crystal & symmetry & functional & per-axis u$_{rms}$ of La at T = 0 K [pm] & per-axis u$_{rms}$ of La at T = 300 K [pm] \\
\hline
La$_3$CuSiSe$_7$ & #173 & r²SCAN & 3.7 & 8.9 \\